Compound & Symmetry & observed & Method & Remark & Formation energy [eV per atom] \\
\hline
AlNiSn & #216 & - & RPA@r²SCAN & - & -0.36 \\
BCoLaN & #129 & - & HSE06 & doubtful: it includes the strain energy of another functional's geometry & -0.86 \\
Ag$_{2}$Ga$_{4}$HgLa$_{2}$Zn & #21 & - & LDA & - & -0.52 \\
FeP2 & Immm & FeP2 (Pnnm): formation enthalpy = -42 kcal/mol (298 K) & RPA@PBEsol & doubtful: it includes the strain energy of another functional's geometry & -0.10 \\
O$_{4}$SnTi & #119 & - & RPA@r²SCAN & - & -2.47 \\
RuPd & P-3m1 & - & MS-B86bl & - & 0.05 \\
Ca2La2Ir & P4/mmm & - & vdW-DF-C09 & - & -0.23 \\
NiRhSc$_{2}$ & #123 & - & r²SCAN-L & - & -0.74 \\
AuNa$_{3}$Te$_{2}$ & #167 & - & PET-OMat-S (machine-learned potential) & - & -0.78 \\
Bi$_{3}$Hf$_{4}$SbZn$_{4}$ & #107 & - & BEEF-vdW & doubtful: it includes the strain energy of another functional's geometry & -0.18 \\
AsBa$_{4}$ITe$_{2}$ & #139 & - & r²SCAN & - & -1.94 \\
HfSnSe2Te2 & P-3m1 & - & HSE06+D3(BJ) & - & -0.71 \\
Au$_{2}$InPdSn$_{2}$ & #160 & - & mBEEF & doubtful: it includes the strain energy of another functional's geometry & -0.31 \\
MoPt$_{4}$Ta & #47 & - & optB86b-vdW & doubtful: it includes the strain energy of another functional's geometry & -0.57 \\
Hf3MoRu2 & P4/mmm & - & MACE-MPA-0 (machine-learned potential) & - & -0.55 \\
Al$_{3}$AsSb$_{2}$ & #115 & - & PBEsol & - & -0.20 \\
BaN$_{2}$Sn & #122 & - & PBEsol+D3(BJ)-ATM & - & -0.51 \\
NNiZr$_{3}$ & #63 & - & r²SCAN & - & -1.06 \\
PdPbF6 & R-3m & - & SevenNet-l3i5 (machine-learned potential) & - & -1.75 \\
stannite Cu$_{2}$HgSe$_{4}$Sn & - & - & MACE-MPA-0 (machine-learned potential) & - & -0.29 \\
Ba3Zn2P4 & C2/m & - & MACE-MPA-0 (machine-learned potential) & - & -0.83 \\
Sr3Ca3SnS8 & R-3m & - & LDA & doubtful: it includes the strain energy of another functional's geometry & -1.93 \\
LiRhSe$_{2}$ & #164 & - & LDA & doubtful: it includes the strain energy of another functional's geometry & -0.76 \\
Cu$_{2}$PtTi & #63 & - & LAK & doubtful: it includes the strain energy of another functional's geometry & -0.41 \\
As$_{3}$GaIn$_{3}$N & #156 & - & optB88-vdW & - & -0.10 \\
MgYZn2Pb & I-4m2 & - & PET-OMat-S (machine-learned potential) & - & -0.22 \\
Ba3P2O2Se6 & P-3m1 & - & LDA & - & -1.62 \\
Cu2GeS2Te & Imm2 & - & PBEsol & - & -0.25 \\
Cd$_{2}$MgTe$_{4}$Zn & #25 & - & r²SCAN-L & - & -0.64 \\
C$_{3}$Si$_{2}$Ti & #44 & - & PBEsol & - & -0.10 \\
AsHfLa & #129 & - & PBEsol & - & -0.94 \\
BrCaI$_{5}$In$_{2}$Pb & #1 & - & r²SCAN & - & -1.15 \\